Q: What does r2SCAN meta-GGA give for MgHgSeTe (R3m)?
A: The m_h* (harmonic average over directions) is 0.174 m₀.

Q: What does OFR2 give for AsPO4 (Cmcm)?
A: The m_h* (harmonic average over directions) is 0.723 m₀.

Q: What does r2SCAN meta-GGA give for Pb2Sn2Te3Se (Cm) (remark: doubtful)?
A: The m_h* (harmonic average over directions) is 0.088 m₀.

Q: What does rVV10 give for CuCdI3 (C2/m) (remark: doubtful)?
A: The m_h* (harmonic average over directions) is 1.206 m₀.

Q: What does DFT (PBEsol) give for H4SnNBr3 (R3)?
A: The m_h* (harmonic average over directions) is 0.233 m₀, the G_VRH is 5.31 GPa, the Hill Young's modulus E_H is 14.24 GPa, the C11 is 26.15 GPa and the C12 is 16.91 GPa.

Task: estimate the DFT (PBEsol) result for CdMg6S7 (R3m).
Answer: m_h* (harmonic average over directions) 0.617 m₀, G_VRH 18.03 GPa, Hill Young's modulus E_H 49.02 GPa, C11 88.77 GPa and C12 45.91 GPa

Task: estimate the r2SCAN meta-GGA result for LiAgSc2Te4 (I-4) (remark: doubtful).
Answer: m_h* (harmonic average over directions) 2.200 m₀

Q: What does r2SCAN+rVV10 give for Ba2HFCl2 (P-4m2) (remark: doubtful)?
A: The m_h* (harmonic average over directions) is 3.588 m₀.

Task: estimate the r2SCAN meta-GGA result for YSbO4 (I41/amd).
Answer: m_h* (harmonic average over directions) 1.812 m₀

Task: estimate the DFT (PBEsol) result for RbBaSrO6Br (R3m) (remark: doubtful).
Answer: m_h* (harmonic average over directions) 2.533 m₀

Task: estimate the r2SCAN meta-GGA result for RbSr2TlI6 (R3).
Answer: m_h* (harmonic average over directions) 2.140 m₀ and highest Γ-point phonon frequency of the simulation cell 121.6 cm⁻¹

Q: What does DFT (PBEsol) give for Li2CdTiO4 (I-4)?
A: The m_h* (harmonic average over directions) is 2.577 m₀, the G_VRH is 29.17 GPa, the Hill Young's modulus E_H is 77.44 GPa, the C11 is 92.19 GPa, the C12 is 61.16 GPa and the C13 is 64.88 GPa.

Task: estimate the r2SCAN+D3(BJ) result for GeGaAsS (P3m1).
Answer: m_h* (harmonic average over directions) 0.358 m₀

Q: What does r2SCAN meta-GGA give for Mg2CdZn2Se5 (R3m)?
A: The m_h* (harmonic average over directions) is 0.488 m₀.

Q: What does r2SCAN+D3(BJ) give for InSiS3 (P-31m)?
A: The m_h* (harmonic average over directions) is 1.656 m₀ and the highest Γ-point phonon frequency of the simulation cell is 591.5 cm⁻¹.

Q: What does r2SCAN+D4 give for Ga3Al2Bi2Sb3 (C2)?
A: The m_h* (harmonic average over directions) is 0.052 m₀ and the mixing enthalpy with respect to C2 Ga3Al2Sb5 and C2 Ga3Al2Bi5 is 5.937 meV/atom.

Task: estimate the DFT (PBEsol) result for ordered AlP0.8As0.2 (I-4m2).
Answer: m_h* (harmonic average over directions) 0.346 m₀, G_VRH 44.39 GPa, Hill Young's modulus E_H 113.2 GPa, C11 152.0 GPa and C12 36.06 GPa

Q: What does DFT (PBEsol) give for Ga5P3Se3 (Pmm2)?
A: The m_h* (harmonic average over directions) is 0.457 m₀, the G_VRH is 33.35 GPa, the Hill Young's modulus E_H is 83.61 GPa, the Poisson's ratio (Hill) is 0.253, the polycrystalline longitudinal elastic wave velocity v_l is 4.659 km/s and the shear sound speed (polycrystalline) is 2.677 km/s.

Q: What does DFT (PBEsol) give for Y4InAl2N7 (R3m)?
A: The m_h* (harmonic average over directions) is 0.642 m₀, the G_VRH is 88.77 GPa, the Hill Young's modulus E_H is 229.7 GPa, the C11 is 320.4 GPa and the C12 is 139.1 GPa.

Task: estimate the r2SCAN+SOC result for Ag2AcScSe4 (P2/m).
Answer: m_h* (harmonic average over directions) 0.331 m₀

Q: What does DFT (PBEsol) give for K2SrMgP2 (P-4m2) (remark: doubtful)?
A: The m_h* (harmonic average over directions) is 3.936 m₀.

Task: estimate the r2SCAN meta-GGA result for KGaSe2 (I4/mcm).
Answer: m_h* (harmonic average over directions) 0.785 m₀

Q: What does r2SCAN+D3(BJ)-ATM+SOC give for RbCdIrI4Cl2 (C2) (remark: doubtful)?
A: The m_h* (harmonic average over directions) is 3.039 m₀.

Q: What does r2SCAN meta-GGA give for ZnCd3SSe2Te (P1)?
A: The m_h* (harmonic average over directions) is 0.272 m₀, the G_VRH is 18.00 GPa, the Hill Young's modulus E_H is 48.54 GPa, the highest Γ-point phonon frequency of the simulation cell is 275.0 cm⁻¹, the mixing enthalpy with respect to I-4 Zn4SSe2Te and I-4 Cd4SSe2Te is 4.341 meV/atom and the Poisson's ratio (Hill) is 0.348.